Simulation summary

## Am1 Ga2 Se4 (Cccm)
r2SCAN+rVV10 results
electron mass (along a): 0.30 m_e
electron mass (along c): 0.33 m_e
electron mass (along b): 0.37 m_e

## K1 O6 Rb3 Se2 (P-3m1)
DFT-r2SCAN results
electron mass (in the ab plane): 1.6 m_e
electron mass (along c): 2.2 m_e